{"formula": "amorphous InGaZnO₄ with a low mass density of 4.75 g cm⁻³", "case": "O atom (bonded to 2 Ga and 1 Zn; 3.94 Å from the defect) at an O vacancy (charge 0; the missing O was bonded to 3 In; nearest metals In at 1.7 Å, In at 1.9 Å, In at 2.0 Å, Zn at 3.1 Å and Zn at 3.4 Å)", "xc": "LAK on r²SCAN geometries", "remark": "such values missed their lab check; a learned potential made the glass", "quadrupole coupling C_Q of ¹⁷O [MHz]": 4.67}